First-principles data

monoclinic Hf2TaTe6 (C2/m, no. 12) was studied in r2SCAN+rVV10, where its plasma frequency equals 2.95 eV, its rms Fermi velocity equals 4.98 ×10⁵ m/s, its resistivity times mean free path equals 29.5 ×10⁻¹⁶ Ω m², its lowest plasma frequency equals 0.89 eV, its highest plasma frequency equals 3.66 eV and its resistivity times mean free path along best axis equals 19.3 ×10⁻¹⁶ Ω m².
orthorhombic SrPdAs2 (Cmcm, no. 63) was studied in r2SCAN, where its plasma frequency equals 4.48 eV, its rms Fermi velocity equals 7.57 ×10⁵ m/s, its resistivity times mean free path equals 19.7 ×10⁻¹⁶ Ω m², its lowest plasma frequency equals 2.47 eV, its highest plasma frequency equals 5.76 eV and its resistivity times mean free path along best axis equals 13.5 ×10⁻¹⁶ Ω m².